Simulation summary

At the optB88-vdW//r2SCAN+rVV10 level, the reaction [C8H17S]* + Ru(EtCp)2 → EtCp* + [C8H17S]Ru(EtCp) (Ru(EtCp)2 = bis(ethylcyclopentadienyl)ruthenium) at a full inhibitor layer of 1-octanethiol (bound by OctSH → C8H17S* + ½ H2; 5.7 per nm²), less one molecule per cell, on bare (0001) face of ruthenium (1.57 nm² supercell) (remark: not checked against measurements; a higher saddle may lie on the way; an inhibitor lifts off the surface, over an unknown barrier; from a constrained structure, not a true saddle; includes a rearrangement of the surface; the reference layer relaxed to a lower form; the top may be a constrained point on the way into the layer) shows a transition-state energy relative to the separated reactants of 2.64 eV and an E_TS − E_IS, with the adsorbed state as initial state (IS) of 3.38 eV. At the optB88-vdW//r2SCAN+rVV10 level, the reaction MoO2Cl2 → MoO2Cl* + Cl* at a full inhibitor layer of CF3C2H4SH (bound by CF3C2H4SH → C3H4SF3* + ½ H2; 5.6 per nm²) on bare TiN(100) surface (1.78 nm² supercell) (remark: not checked against measurements; the top may be a constrained point on the way into the layer) shows a transition-state energy relative to the separated reactants of 3.39 eV and a change in transition-state energy due to the inhibitor (inhibited − uninhibited, most favorable site on each) of 6.87 eV. At the RPBE//r2SCAN+rVV10 level, the reaction Ru(acac)2(CO)2 → Ru(acac)(CO)2* + acac* (Ru(acac)2(CO)2 = bis(acetylacetonato)dicarbonylruthenium) on bare (111) face of copper (1.48 nm² supercell) (remark: r2SCAN+rVV10 missed its lab check on barriers; a higher saddle may lie on the way) shows a transition-state energy relative to the separated reactants of 1.85 eV. At the HSE06-D3(BJ)//r2SCAN+rVV10 level, the reaction [C6H5N]H* + Y(MeCp)3 → [C6H5N]Y(MeCp)2* + MeCpH (Y(MeCp)3 = tris(methylcyclopentadienyl)yttrium) at a full inhibitor layer of aniline (bound by aniline + OH* → C6H6N* + H2O; 4.2 per nm²), less one molecule per cell, on amorphous HfO2 with 6.7 OH/nm² (1.19 nm² supercell) (remark: not checked against measurements; an unconfirmed saddle; one patch of a glass that a learned potential made) shows a transition-state energy relative to the separated reactants of 1.48 eV and an E_TS − E_IS, with the adsorbed state as initial state (IS) of 2.50 eV.